Computed values

bare α-Al2O3 (0001) substrate, Nb atom (bonded to 5 Cl, and to 3 O of the surface) of intact adsorbed NbCl5, adsorbed at an areal density of 0.73/nm² by r2SCAN ΔSCF on r2SCAN+rVV10 geometries (remark: not checked against measurements; at best metastable, as a reacted form is lower; less sure, as electrons probably drifted into a level that the hole pulls down; less sure for a transition metal in a compound) => core-level Nb 3d5/2 binding-energy shift (relative to Nb bonded to 5 Cl in gaseous NbCl5) -1.60 eV, final-state (screening) part of the Nb 3d5/2 shift (relative to Nb bonded to 5 Cl in gaseous NbCl5) -1.58 eV